{"formula": "initially bare Cu(111), then modified (added F: 4.6 per nm²)", "case": "recoil ejection of F from the surface, kick along the outward normal to the F atom, which has 3 F-Cu bonds to the surface and is outermost, 0.66 nm² cell at 0 K", "xc": "PBEsol on r2SCAN geometries", "remark": "the same calculation in r2SCAN missed its lab check on differences between elements' cohesive energies", "rigid dissociation energy for loss of neutral F (no atoms relaxed) [eV]": 4.30}
{"formula": "initially bare TiN(100), then modified (N replaced by 3 Cl: 1.4 per nm²)", "case": "recoil ejection of Cl from the surface, kick along the outward normal to the Cl atom, which has 1 Cl-Ti bond to the surface and is outermost, 0.71 nm² cell at 0 K", "xc": "DFT (r2SCAN)", "remark": "not checked against measurements", "rigid dissociation energy for loss of neutral Cl (no atoms relaxed) [eV]": 4.28}
{"formula": "slab of Si(100)-(2×1) with the dimer atoms capped by one OH each along one side of the row and one H each along the other, and 3.4 OH per nm² subsequently exchanged for F", "case": "recoil ejection of F from the surface, kick along the outward normal to the F atom, which has 1 F-Si bond to the surface and is outermost, 1.18 nm² cell at 0 K", "xc": "PBEsol on r2SCAN geometries", "remark": "the same calculation in r2SCAN missed its lab check on differences between elements' cohesive energies", "rigid dissociation energy for loss of neutral F (no atoms relaxed) [eV]": 6.17}
{"formula": "rearranged NH2/NH-functionalized a-Si3N4 surface", "case": "recoil ejection of H from the surface, kick along the outward normal to the H atom, which has 1 H-N bond to the surface and is outermost, 1.16 nm² cell at 0 K", "xc": "r2SCAN+rVV10 on r2SCAN geometries", "remark": "not checked against measurements; a learned potential made the glass", "rigid dissociation energy for loss of neutral H (no atoms relaxed) [eV]": 5.18}